Calculated properties

crystal & space group & system & method & electron affinity [eV] \\
\hline
InGaSSe (100) & Pmn2_1, orthorhombic & thickness t = 3.9 Å & HISS & 4.23 \\